Calculated properties

According to PET-OMat-S (machine-learned potential), B$_{7}$As$_{3}$Sb$_{4}$ (R3, No. 146) (-1.2% equibiaxial strain in (0001)) has a volume per atom of 16.1 Å³ per atom. According to r2SCAN+D3(BJ), AsSe2 (R-3m) has a volume per atom of 23.1 Å³ per atom. At the PET-MAD-S 1.6 (machine-learned potential) level, WHf$_{3}$S$_{4}$Se$_{4}$ (R3m, No. 160) shows a volume per atom of 23.1 Å³ per atom. At the MS1 level, RuPdP (F-43m) shows a volume per atom of 14.1 Å³ per atom.